Relaxed structures from a DFT study of the aqueous cleavage of the Sn-N bond of Sn(OH)3-NHSn(OH)3 (a cluster model of the oxidised surface of a nitride of Sn) by OH⁻; 3 further explicit waters, hydrolysis

They can include metastable forms and fragments. Learned potentials proposed many of the starting structures.

The products' complex (14 H, 1 N, 10 O and 2 Sn atoms, charge -1, singlet), relaxed in B3LYP-D4 in a continuum of water:
27
pbc="F F F"
O 0.985 1.454 -0.975
Sn -0.844 0.991 -1.788
O -1.432 2.947 -1.981
O -0.059 0.89 -3.678
N -0.266 -1.124 -1.385
Sn 1.295 -0.919 2.157
O 2.44 -2.624 2.312
O 1.722 -0.538 4.096
O -0.326 -1.918 1.441
O 2.432 -0.117 0.714
O -2.679 0.186 -2.241
O -0.036 0.682 2.255
O -1.615 1.07 0.316
H 1.894 0.492 0.143
H 0.404 1.504 2.52
H -0.744 0.625 -4.31
H 0.713 -1.281 -1.64
H 2.551 -3.039 1.442
H -0.833 -1.759 -1.953
H -0.145 -2.871 1.421
H 1.051 2.405 -0.805
H -3.299 0.896 -2.47
H -0.372 -1.406 -0.392
H 2.374 -1.179 4.42
H -1.886 3.239 -1.175
H -2.375 0.484 0.461
H -0.951 0.909 1.095

The reactants' complex (14 H, 1 N, 10 O and 2 Sn atoms, charge -1, singlet), relaxed in B3LYP-D4 in a continuum of water:
27
pbc="F F F"
O -3.571 0.464 -1.153
Sn -1.663 0.945 -0.561
O -0.81 -0.151 -2.117
O -2.241 1.838 1.199
N 0.379 1.091 0.215
Sn 1.814 -0.503 0.65
O 2.967 -2.199 0.798
O 3.039 0.413 -0.724
O 2.566 0.441 2.315
O 0.968 -1.643 -1.104
O -1.883 -1.006 0.552
O 0.29 -1.338 1.805
O -1.504 2.67 -1.669
H -3.883 1.128 -1.788
H 0.222 -1.103 -1.575
H -3.207 1.816 1.277
H 0.865 1.722 -0.431
H -1.027 -1.223 1.091
H 3.508 -2.148 1.601
H 3.331 0.983 2.069
H 0.561 -2.48 -0.827
H -2.019 -1.754 -0.051
H 0.299 1.622 1.088
H 3.796 -0.159 -0.918
H 0.5 -2.254 2.044
H -1.491 -0.601 -2.64
H -1.805 3.426 -1.143
